First-principles data

cubic strontium iridium germanide SrIrGe (space group No. 198) by r²SCAN -> theoretical band-gap energy 0.00 eV
KY3F10 (space group Fm-3m) by HSE -> theoretical band-gap energy 9.16 eV
hexagonal calcium rhodium nitride Ca3RhN3 (space group No. 176) by HSE -> theoretical band-gap energy 0.59 eV
orthorhombic BaMgZnV2O8 (space group No. 45) by HSE -> theoretical band-gap energy 4.80 eV
monoclinic silver iridium telluride AgIrTe4 (space group No. 10) by HSE -> theoretical band-gap energy 0.00 eV
rhombohedral gallium niobium fluoride GaNbF6 (space group No. 148) by GW (G₀W₀@r2SCAN) -> theoretical band-gap energy 6.56 eV
orthorhombic HfTiO4 (hafnium titanate) (space group No. 65) by GW (G₀W₀@r2SCAN) -> theoretical band-gap energy 3.96 eV [expt.: HfTiO4 (orthorhombic, Pbcn): optical gap 3.42 eV (nanostructure, nanocrystalline sputtered film, allowed indirect transition, optical transmission)]
orthorhombic Ni-Pd compound NiPd3 (space group No. 25) by HSE -> theoretical band-gap energy 0.00 eV
triclinic C9H15BN8 (space group No. 2) by r2SCAN+rVV10 -> theoretical band-gap energy 4.95 eV
orthorhombic cesium cadmium palladium fluoride CsCdPdF5 (space group No. 74) by HSE -> theoretical band-gap energy 3.08 eV
Li4Mn3Sb(PO4)4 (space group P1) by HSE -> theoretical band-gap energy 2.25 eV
orthorhombic sodium copper thorium sulfide NaCuThS3 (space group No. 63) by HSE -> theoretical band-gap energy 2.83 eV